Simulation summary

[r²SCAN's harmonic phonons, and in part a learned potential's expansion of a structure that it relaxed and DFT didn't] chalcopyrite CuGaTe₂: band-gap ZPR with r2SCAN phonons = -38 meV, band gap renormalization at 300 K relative to the static lattice (r2SCAN phonons) = -98 meV, slope of Eg(T) near 300 K with phonons from r2SCAN = -0.279 meV/K
[r²SCAN's harmonic phonons, and in part a learned potential's expansion of a structure that it relaxed and DFT didn't] KMgBi (P4/nmm): band-gap ZPR with r2SCAN phonons = -70 meV, band gap renormalization at 300 K relative to the static lattice (r2SCAN phonons) = -190 meV, slope of Eg(T) near 300 K with phonons from r2SCAN = -0.505 meV/K